We ran LAK on r2SCAN geometries on a Ga atom (bonded to 4 O; 1.56 Å from the defect) at an O vacancy (charge +2; the missing O was bonded to 3 Ga; nearest metals Ga at 1.6 Å, Ga at 2.0 Å, Ga at 2.1 Å, In at 2.9 Å and Ga at 3.6 Å) in indium gallium oxide (amorphous, 1 In per 5 Ga) (remark: such values missed their lab check; a learned potential made the glass) and found that its ⁷¹Ga quadrupole coupling C_Q (eQV_zz/h) is -12.4 MHz.